Calculated properties

- ordered Sn₀.₅Si₀.₅O₂ [Cmmm, No. 65]: r²SCAN unit-cell edge length a 6.254 Å, cell length b 6.426 Å, cell length c 2.950 Å, D_calc 5.903 g cm⁻³, average nearest-neighbor distance 1.834 Å, shortest nearest-neighbor distance 1.753 Å